Computed values

* Hf2ZrS2Se4 [Cm], sheet, 2 layers: rev-vdW-DF2 (remark: doubtful) mean electron mass 0.34 electron masses